Computed values

Within PBE+D3, Hg2H (space group P-3m1) (on the lattice of Ag2H) is found to have a density of states N(E) averaged over approximately EF ± 0.2 eV of 0.309 states/eV per atom and a mean magnitude of the group velocity on the Fermi surface of 11.14 10⁵ m/s.
Within DFT-PBE, LiCo2GaO4 (space group C2/m) (+2% biaxial strain in the (001) plane) (remark: doubtful) is found to have a density of states N(E) averaged over approximately EF ± 0.2 eV of 0.068 states/eV per atom.
A sheet of NbWS4 was studied in MS2, where its density of states N(E) averaged over approximately EF ± 0.2 eV equals 0.419 states/eV per atom.
Within DFT-PBE, V3Zr2N5 (space group R-3m) (-2.25% uniaxial strain along [0001], other dimensions held) is found to have a density of states N(E) averaged over approximately EF ± 0.2 eV of 0.706 states/eV per atom, an E_strained − E_unstrained of 6.692 meV/atom and a uniaxial tensile stress (negative in compression) of -10.06 GPa.
CuAlSe2 (copper aluminum selenide) (space group Amm2) (+2% biaxial strain in the (001) plane, other dimensions held) was studied in DFT (LDA), where its density of states N(E) averaged over approximately EF ± 0.2 eV equals 0.222 states/eV per atom and its mean magnitude of the group velocity on the Fermi surface equals 8.047 10⁵ m/s.
Al4Nb3Ta3 (space group Amm2) was studied in DFT-PBE, where its density of states N(E) averaged over approximately EF ± 0.2 eV equals 0.366 states/eV per atom.
Within BLYP, ε-SnAg3 (space group Pmmn) is found to have a density of states N(E) averaged over approximately EF ± 0.2 eV of 0.301 states/eV per atom.
HfZrN2 (space group P-6m2) (-2% biaxial strain in the (0001) plane) was studied in DFT-PBEsol, where its density of states N(E) averaged over approximately EF ± 0.2 eV equals 0.276 states/eV per atom, its E_strained − E_unstrained equals 18.43 meV/atom and its average in-plane stress (tensile positive) equals -12.91 GPa.